## AgCuIn2Te4 (space group #121)
r2SCAN results
optical absorption threshold at 10 per micron: 1.427 eV
reflectance at 589 nm: 29.48 %
589 nm refractive index: 3.059
k (589 nm): 0.935
193 nm refractive index: 1.499
k (193 nm): 2.103

## NaCdF3 (space group #161), +1% uniaxial deformation along [11-20]
HSE06 results
optical absorption threshold at 10 per micron: 6.936 eV
reflectance at 589 nm: 2.499 %
589 nm refractive index: 1.376
k (589 nm): 0.000
193 nm refractive index: 1.577
k (193 nm): 0.032

## Mg2PN3 (space group Cmce)
DD-PBE0 results
optical absorption threshold at 10 per micron: 6.754 eV
reflectance at 589 nm: 11.52 %
589 nm refractive index: 2.027
k (589 nm): 0.000
193 nm refractive index: 2.549
k (193 nm): 0.069

## MgIn2Se4 (space group #97), pressure: 4 GPa
r2SCAN results
optical absorption threshold at 10 per micron: 2.523 eV
reflectance at 589 nm: 28.91 %
k (589 nm): 0.173
193 nm refractive index: 1.994
k (193 nm): 2.163